Simulation summary

Within r²SCAN+U, monoclinic Cr2F6In (space group C2) (300 K) is found to have a phonon thermal conductivity of 0.80 W/(m K), a phonon thermal conductivity of the isotopically pure crystal of 0.80 W/(m K), a κ_L at 100 nm grain size of 0.76 W/(m K), a lattice thermal diffusivity (D_lat) of 0.37 mm²/s, a C_V/V of 2.13 MJ/(m³ K) and a heat-capacity-weighted relative anharmonic linewidth (% of phonon frequency) of 6.6.
CuAl3P2Se2 (space group P-4m2) (at 300 K) was studied in r²SCAN, where its phonon thermal conductivity equals 9.3 W/(m K), its phonon thermal conductivity of the isotopically pure crystal equals 9.5 W/(m K), its κ_L at 100 nm grain size equals 4.9 W/(m K), its lattice thermal diffusivity (D_lat) equals 5.4 mm²/s, its C_V/V equals 1.71 MJ/(m³ K) and its heat-capacity-weighted relative anharmonic linewidth (% of phonon frequency) equals 1.1.